trigonal CaNi4S2O6 in P-3m1, no. 164 | DFT-HSE06 (remark: doubtful: the cell and its end members may not have kept one structure) | energy of mixing from CaNi4O8 and CaNi4S8 in the R-3m structure 70.33 meV/atom